1. K2MoRe2As3 (Amm2, orthorhombic): GGA-PBE volumetric mass density 6.44 g cm⁻³, energy above the lowest-energy combination of other phases -46 meV atom⁻¹, cohesive energy Ec 4.43 eV/atom, D(EF) 0.16 per eV per atom
2. Li5GeN3 (Imm2, orthorhombic): GGA-PBEsol volumetric mass density 3.07 g cm⁻³ [experiment: Li5GeN3 (cubic, Ia-3): density = 2.98 g/cm³ (X-ray)]
3. ScHfAu (F-43m, cubic): GGA-PBE volumetric mass density 9.84 g cm⁻³, energy above the lowest-energy combination of other phases 376 meV atom⁻¹, cohesive energy Ec 4.70 eV/atom, D(EF) 1.12 per eV per atom
4. LiTcO3 (R3c, rhombohedral): r²SCAN volumetric mass density 5.17 g cm⁻³, energy above the lowest-energy combination of other phases 45 meV atom⁻¹, cohesive energy Ec 5.08 eV/atom, D(EF) 0.32 per eV per atom
5. CsCu2F7 (Pmma): r²SCAN volumetric mass density 4.57 g cm⁻³, energy above the lowest-energy combination of other phases 13 meV atom⁻¹, cohesive energy Ec 3.44 eV/atom
6. Cs2KCrF5 (I4/mmm, tetragonal): r2SCAN+U+rVV10 volumetric mass density 4.22 g cm⁻³, energy above the lowest-energy combination of other phases 83 meV atom⁻¹
7. Cs2MnSe2 (Ibam, orthorhombic): r²SCAN volumetric mass density 4.32 g cm⁻³, energy above the lowest-energy combination of other phases -39 meV atom⁻¹, cohesive energy Ec 3.24 eV/atom
8. RbCd4As3 (R-3m, rhombohedral): r2SCAN+rVV10 volumetric mass density 5.90 g cm⁻³, cohesive energy Ec 2.25 eV/atom
9. tripotassium hexafluorocobaltate (P2_1/c, monoclinic), spin-paired calculation: r2SCAN+U volumetric mass density 3.10 g cm⁻³ [experiment: K3CoF6 (phase not stated): density = 3.11 g/cm³]
10. TmPtSn (P-62m, hexagonal): r²SCAN volumetric mass density 12.72 g cm⁻³, D(EF) 0.285 per eV per atom
11. FeCl2·2H2O (C2/m, monoclinic): r2SCAN+rVV10 volumetric mass density 2.52 g cm⁻³, energy above the lowest-energy combination of other phases -11 meV atom⁻¹, cohesive energy Ec 3.63 eV/atom [experiment: density = 2.35 g/cm³]
12. Ge2Te3 (F222, orthorhombic): r2SCAN+rVV10 volumetric mass density 5.18 g cm⁻³, energy above the lowest-energy combination of other phases 26 meV atom⁻¹, cohesive energy Ec 3.16 eV/atom
13. Li2ThP2 (P-3m1): r2SCAN+rVV10 volumetric mass density 4.97 g cm⁻³, energy above the lowest-energy combination of other phases -25 meV atom⁻¹, cohesive energy Ec 4.55 eV/atom
14. Sr2CaMgSi2 (P4/nmm, tetragonal): LAK volumetric mass density 2.89 g cm⁻³
15. RbZnScF6 (P4/nmm, tetragonal): r²SCAN volumetric mass density 3.79 g cm⁻³, energy above the lowest-energy combination of other phases 32 meV atom⁻¹, cohesive energy Ec 4.72 eV/atom
16. MgNiP (F-43m, cubic): r²SCAN volumetric mass density 4.40 g cm⁻³, energy above the lowest-energy combination of other phases 189 meV atom⁻¹, cohesive energy Ec 3.73 eV/atom, D(EF) 0.52 per eV per atom
17. FeRuTe4 (P2_1/c, monoclinic): r²SCAN volumetric mass density 8.60 g cm⁻³, energy above the lowest-energy combination of other phases 51 meV atom⁻¹, cohesive energy Ec 3.53 eV/atom
18. K3LiGeO4 (C2, monoclinic): r²SCAN volumetric mass density 2.90 g cm⁻³, energy above the lowest-energy combination of other phases 1 meV atom⁻¹, cohesive energy Ec 4.06 eV/atom
19. HgZn2Cl6 (C2/m, monoclinic): r2SCAN+rVV10 volumetric mass density 4.21 g cm⁻³, energy above the lowest-energy combination of other phases 51 meV atom⁻¹
20. zinc(II) sulfate (F-43m, cubic): r²SCAN volumetric mass density 2.27 g cm⁻³, energy above the lowest-energy combination of other phases 97 meV atom⁻¹, cohesive energy Ec 4.10 eV/atom [experiment: ZnSO4 (Pnma): density = 3.8 g/cm³, cohesive energy = 4.1267 eV per atom (atomisation enthalpy at 298 K)]
21. ordered Rh2BiSb0.5As0.5 (Pm, monoclinic): r²SCAN volumetric mass density 11.05 g cm⁻³, energy above the lowest-energy combination of other phases 74 meV atom⁻¹, cohesive energy Ec 4.30 eV/atom, D(EF) 0.51 per eV per atom
22. KNaThF6 (P3, trigonal): r²SCAN volumetric mass density 5.20 g cm⁻³, energy above the lowest-energy combination of other phases 21 meV atom⁻¹, cohesive energy Ec 5.31 eV/atom [experiment: KNaThF6 (P-3): density = 4.987 g/cm³ (X-ray density, X-ray diffraction)]
23. TcCoNi (Pnma, orthorhombic): GGA-PBEsol volumetric mass density 10.52 g cm⁻³, D(EF) 0.90 per eV per atom
24. Zr2Ir3Al (R-3m): r²SCAN volumetric mass density 13.15 g cm⁻³, energy above the lowest-energy combination of other phases 35 meV atom⁻¹, cohesive energy Ec 7.02 eV/atom, D(EF) 0.56 per eV per atom